Computed values

Q: What does DFT-r2SCAN give for orthorhombic Al2FeCrMg2O8 [Imm2] (remark: not the ground state)?
A: The modulus of rigidity (Hill average) is 78.33 GPa, the Hill Young's modulus EH is 206.9 GPa, the maximum zone-centre vibrational frequency of the computational cell is 751.3 cm^-1, the maximum site-projected spin moment is 3.866 Bohr magnetons, the formation energy referenced to the Imma phases of MgFeAlO4 and MgCrAlO4 is -2.087 meV per atom and the Poisson's ratio from the Hill-averaged bulk and shear moduli is 0.321.

Q: What does MACE-MPA-0 (machine-learned potential) give for Cd2Zn2S3Se [Cm]?
A: The modulus of rigidity (Hill average) is 20.73 GPa, the Hill Young's modulus EH is 55.26 GPa, the maximum zone-centre vibrational frequency of the computational cell is 288.4 cm^-1, the Poisson's ratio from the Hill-averaged bulk and shear moduli is 0.333, the longitudinal wave speed cL in a polycrystal is 4.246 km s⁻¹ and the vt (polycrystal) is 2.127 km s⁻¹.